Longitudinal speed of sound, by material and method

CsCl-type CsBr (Pm-3m): calculated: DFT-r2SCAN 2.537 km/s; DFT-PBEsol 2.485 km/s; BEEF-vdW 2.2 km/s; BLYP 2.05 km/s; DFT-PBE 2.244 km/s | experiment: 2.491 km/s (CsCl type, single crystal, 286 K, Hill average of single-crystal constants, ultrasonic pulse); 2.478 km/s (CsCl type, single crystal, 298 K, Hill average of single-crystal constants, ultrasonic pulse); 2.464 km/s (CsCl structure, polycrystal, derived from elastic constants and density, VRH average)
rock-salt NaCl (Fm-3m): calculated: PET-OMat-S (machine-learned potential) 4.532 km/s; DFT (LDA) 4.86 km/s; DFT-PBEsol 4.589 km/s; DFT-PBE 4.513 km/s; DFT-r2SCAN 4.79 km/s | experiment: 4.5 km/s (halite)